rhombohedral CsMo₆Se₇ (R3̄)
functional: r2SCAN
magnetic moment per atom: 0.00 μB/atom

tetragonal CaGe₄Ir₄Li (P4/mmm)
functional: r2SCAN
minimum site-exchange energy of two unlike atoms: -0.15 eV

orthorhombic BZr (Cmcm)
functional: PBEsol
ρ_calc: 6.43 g/cc
formation energy ΔEcp relative to the most competing phases: 78 meV/atom
density of states at the Fermi level: 0.76 per eV per atom
experiment: BZr (NaCl type, Fm-3m): density = 6.7 g/cm³ (X-ray)

orthorhombic Ga₂InN₃ (Cmc2₁)
functional: HSE06
Nv*K* for holes (HSE06): 1.7
smallest principal hole effective mass (HSE06): 1.30 m_0
largest principal hole effective mass (HSE06): 1.55 m_0
minimum same-k energy spacing between the topmost valence band and the next near the valence band maximum in HSE06: 0.01 eV
assured p-type complexity factor at the HSE06 level: 1.7
assured DOS mass md* for holes from HSE06: 1.98 m_0

cubic Pd₂Si (Fm3̄m)
functional: r2SCAN
magnetic moment per atom: 0.00 μB/atom

Sm2Cr2C3 (C2/m)
functional: r2SCAN
remark: 4f levels left out
calculated VBM–CBM gap: 0.00 eV

orthorhombic CrP (Pnma)
functional: r2SCAN
largest atom-resolved magnetic moment: 2.33 Bohr magnetons
magnetic polarization J: 0.00 T
abs((N_↑ − N_↓)/(N_↑ + N_↓)) at EF: 0.00 %
E(lowest non-FM order) − E(FM): -72.8 meV per magnetic atom

orthorhombic K₂O₃Pb (Cmc2₁)
functional: r2SCAN
modulus of rigidity: 19 GPa
modulus of elasticity in tension: 50 GPa

Gd2Zr2O7 (Fd-3m), (100) surface
functional: r2SCAN+rVV10
remark: a learned potential puts a cut that couldn't be used 0.79 J/m² lower
electron affinity χ from a semilocal functional: -0.73 eV
semilocal ionisation potential IP = E_vac − EV: 2.74 eV

Pm3Si5 (Fdd2)
functional: r2SCAN
remark: 4f levels left out
calculated VBM–CBM gap: 0.00 eV

orthorhombic In₃Pd (Cmcm)
functional: r2SCAN
magnetic moment per atom: 0.00 μB/atom

alpha-PbO2-type SnO2 (Pbcn)
functional: HSE06 (on a learned potential's structures, which DFT didn't relax again where its forces were small, with any size correction from that potential's own relaxations, and in HSE06's lattice)
remark: here with no correction for the supercell's size
V_O hopping barrier E_mig for the easiest percolating pathway at the HSE06 level: 1.47 eV

rhombohedral O₃Sc₂ (R3̄c)
functional: r2SCAN
ε_STH − ε_VBM: 1.59 eV
self-trapping energy of the hole polaron: 0.533 eV

tetragonal Ba₂InO₄ (I4/mmm)
functional: r2SCAN
modulus of rigidity: 43 GPa
modulus of elasticity in tension: 112 GPa

monoclinic Cl₅Gd₂I (Pm)
functional: HSE06
calculated VBM–CBM gap: 3.53 eV

monoclinic O₁₀TlV₄ (C2/m), neutral O monovacancy, O-rich conditions
functional: r2SCAN+U
defect formation energy: 1.97 eV

Ni2Sn (P63/mmc)
functional: r2SCAN
atomic volume: 13.6 Å³ per atom

orthorhombic AgAlSTe (I2₁2₁2₁)
functional: r2SCAN
magnetic moment per atom: 0.00 μB/atom

spiroffite (Mn₂O₈Te₃), (111) facet
functional: r2SCAN
surface energy: 0.39 J m-2

LiLa2RuO6 (P21/c)
functional: r2SCAN+U
modulus of rigidity: 60 GPa
modulus of elasticity in tension: 151 GPa

monoclinic AgF₆O₂SSb (P2₁/c)
functional: r2SCAN
magnetic moment per atom: 0.00 μB/atom

trigonal BaBiIn (P3m1)
functional: HSE06 with spin-orbit coupling
ΔEg (smallest vertical gap minus band gap, HSE06 with SOC): 0.02 eV
HSE06 band gap reduction due to spin-orbit coupling: 0.35 eV

tetragonal Er₅Pd₂Te(001) slab (I4/mcm)
functional: RPBE
ΔE_H (RPBE): -0.62 eV

Ag2CdSiO4 (I-4)
functional: r2SCAN+rVV10
K0: 109 GPa

triclinic As₁₆S₁₇ (P1)
functional: HSE06
E_form: -0.15 eV per atom

Ruddlesden–Popper O₇Sr₃Zr₂ (Cmc2₁)
functional: HSE06
magnetic moment per atom: 0.00 μB/atom

monoclinic Ca₆K₂O₁₅Si₄ (P2/c)
functional: r2SCAN
E_form: -3.16 eV per atom

monoclinic AgAuS(100) slab (P2₁/m)
functional: r2SCAN
surface energy: 0.12 J m-2

tetragonal NZr₂ (P4₂/mnm)
functional: r2SCAN
DFT-r2SCAN adsorption energy of atomic hydrogen: -1.30 eV

rhombohedral Be₃Nb(112̄6) slab (R3̄m)
functional: r2SCAN
work function: 4.32 eV

cubic Al₃₁Bi(221) slab (Pm3̄m)
functional: r2SCAN
surface energy: 0.89 J m-2

D019 Ir₃Mo(101̄0) slab
functional: r2SCAN
surface energy: 3.05 J m-2